First-principles data

Compound; Symmetry; Theory; Result
cubic ScBi₃O₆; Ia3̄, No. 206; r2SCAN; "ρ_calc 8.09 g/cm³; energy above the convex hull of competing phases 123 meV per atom; E_coh per atom 4.60 eV atom⁻¹"
hexagonal C₆N₁₆(202̄1) surface; P6₃/m, No. 176; r2SCAN; surface energy 0.07 J m-2